First-principles data

gas-phase reaction SnMe3(vinyl) → SnMe3 + vinyl; CCSD(T)//PBE0-D3(BJ) (remark: not checked against measurements); bond-breaking enthalpy at 298 K 326.8 kJ mol⁻¹
Ba-doped m-ZrO2 (P21/c), 3.12 cat% Ba, with 1.56% compensating O vacancies, epitaxially strained to the (001) plane of the polar phase at -2% biaxial strain, in its own lowest-energy orientation, single Zr31BaO63 SQS; LDA (remark: not checked against measurements); smallest pseudocubic lattice constant 4.917 Å; median of the three pseudocubic lattice parameters 5.127 Å; longest pseudocubic lattice parameter 5.323 Å
BH2Br adsorbed on the Mo(110) surface; detailed balance with unit sticking on RPBE//rev-vdW-DF2 (remark: the same calculation in rev-vdW-DF2 missed its lab check on binding energies; some starts fell apart, so it may be short-lived); log10 k_des (s⁻¹) at 200 °C -5.4; log10 k_des (s⁻¹) at 300 °C -1.5; log10 k_des (s⁻¹) at 400 °C 1.2
gas-phase DEA reaction BClI2 + e⁻ → BClI⁻ + I; CCSD(T)//ωB97X-D3(BJ) (remark: not checked against measurements); thermochemical threshold at 0 K 1.54 eV
interstitial H in amorphous InGaZnO4 (cooled at 3 K/ps), 168-atom sample no. 4; HISS + transition-state theory with r²SCAN prefactors (remark: a learned potential made the glass; the activation energy is too high, to judge by measurements); diffusion activation energy of the defect (charge state +1, 100–400 °C) 1.28 eV; log10 D0 (cm²/s), q = +1, 100–400 °C -1.5
amorphous phase of In-Ga-Zn-O with 4:1:1 cation stoichiometry, O atom (bonded to 4 In at 2.10 to 2.31 Å), defect-free quenched configuration #1; r²SCAN with semicore states (remark: such values missed their lab check; a learned potential made the glass); C_Q(¹⁷O) -2.13 MHz
monoclinic (P21/c) Hf0.5Zr0.5O2 with Te on 3.12% of the cation sites, stress-free, one quasi-random Zr16Hf15TeO64 cell; LDA; mean static dielectric constant at fixed strain 19.2; smallest eigenvalue of the static εr tensor at zero strain change 15.9; middle eigenvalue of the static dielectric tensor at fixed strain 20.1; maximum principal value of the clamped static dielectric tensor (constant strain) 21.6
gas-phase reaction V(SiMe3)Cl3 → VCl3 + SiMe3; a collision-limit estimate on ωB97M(2)//PBE0-D3(BJ) (remark: not checked against measurements); upper limit of log10 k∞ (k∞ in s⁻¹) at 200 °C -1.4; upper limit of log10 k∞ (k∞ in s⁻¹) at 300 °C 2.2; upper limit of log10 k∞ (k∞ in s⁻¹) at 400 °C 4.7
orthorhombic lutetium nickel germanide (LuNiGe) [Pnma], crystal structure from r2SCAN, cell edges b, a, c in order of increasing length; LAK + Boltzmann transport with a constant mean free path (remark: the same calculation in r2SCAN missed its lab check; so anisotropic that a polycrystal's value can lie far from the mean); 1/(e·abs(mean RH)) at 295 K 2.31 ×10²² cm⁻³; Hall mobility μH at 295 K per nanometer of mean free path 1.67 cm²/Vs
Ga2O3 with an amorphous structure, O atom (neighbours Ga at 1.89 Å (which has 3 O), Ga at 1.91 Å (5 O), Ga at 2.22 Å (5 O), Ga at 2.32 Å (5 O); 3.08 Å from the defect) at an O vacancy holding one H (charge 0; as H on metal; the missing O was bonded to 3 Ga; nearest metals Ga at 1.7 Å, Ga at 1.8 Å, Ga at 2.1 Å, Ga at 3.4 Å and Ga at 3.4 Å); HSE06 on r²SCAN geometries (remark: not checked against measurements; a learned potential made the glass; this form is never the stable one in HSE06); contact hyperfine parameter for O-17 -36.5 MHz; principal ¹⁷O hyperfine coupling constant of smallest magnitude -22.4 MHz; intermediate-magnitude ¹⁷O A-tensor principal component -22.5 MHz; ¹⁷O HFC tensor principal value of greatest magnitude -64.7 MHz
the reaction MoOBr3* → MoOBr2* + Br* on Si-terminated tetragonal MoSi2(112); optB88-vdW//rev-vdW-DF2 (remark: the same calculation in rev-vdW-DF2 missed its lab check); ETS − EIS, with the adsorbed reactant as initial state 0.27 eV
SiBr3I adsorbate on (021)-oriented C49 TiSi2 terminated by its Si plane (lattice constants a < c < b); RPBE//rev-vdW-DF2 (remark: the same calculation in rev-vdW-DF2 missed its lab check); adsorbate binding energy (negative = attractive) 0.36 eV; formation energy relative to HBr(g), SiH4(g), HI(g) and H2(g) -2.19 eV
model SiOCH: methylated a-SiO2, 2.8 Si-CH3 nm⁻², 1.4 OH nm⁻², reaction [C8H17O3P]H* + Ru(EtCp)2 → [C8H17O3P]Ru(EtCp)* + EtCpH (Ru(EtCp)2 = bis(ethylcyclopentadienyl)ruthenium) at a full inhibitor layer of octylphosphonic acid (bound by OctPO3H2 + OH* → PC8H18O3* + H2O; 0.7 per nm²), 10 Pa gas pressure, 1.45 nm² cell; transition-state theory on HSE06-D3(BJ)//r²SCAN+rVV10 (remark: not checked against measurements; an unconfirmed saddle; one patch of a glass that a learned potential made; the product can fall back, so it assumes a further step that takes 1 s; the separated products may be too high; the slab may have a lower form; with estimated vibrations); base-10 logarithm of the per-site net rate in s⁻¹ at 150 °C, assuming no competing reactions -18.5; base-10 logarithm of the per-site net rate in s⁻¹ at 250 °C, assuming no competing reactions -14.3; base-10 logarithm of the per-site net rate in s⁻¹ at 350 °C, assuming no competing reactions -11.8
FE BaTiO3 (tetragonal, P4mm, (001) orientation) between the O-terminated (110) faces of two RuO2 electrodes shorted together, 11 cation planes thick, ending in BaO, rutile RuO2 strained to fit the film, single domain; spin-polarized r²SCAN+rVV10 on geometries relaxed without spin (remark: the same calculation in r2SCAN+rVV10 missed its lab check; an interface reacted; sensitive to spin; includes any change in the interface's bonding); ferroelectric modulation of the electron barrier height (polarisation away from minus towards the electrode) 0.01 eV
the gas-phase dissociative electron attachment e⁻ + CHFI2 → CFI2 + H⁻; CCSD(T)//ωB97X-D3(BJ) (remark: not checked against measurements); thermochemical threshold at 0 K 3.28 eV
amorphous SiO2 containing one OH for every six silicon atoms (simulated as Si36O75H6), reaction Si-OH + H2 → Si-H + H2O of one molecule with one Si-OH bond, at one 1.6 Å bond picked for a low product, with the attacked Si bonded to 4 O, and the leaving O to 1 H and 1 Si at an angle of 118° to the bond, at the transition state; r²SCAN+rVV10 (remark: the glass is a bond-switching model; the highest of 2 saddles); Bader charge on the attacked Si atom 3.23 e; q_Bader(leaving O) -1.42 e; net Bader charge on the reacting molecule's attacking H -0.58 e; Bader charge on the transferred H atom 0.53 e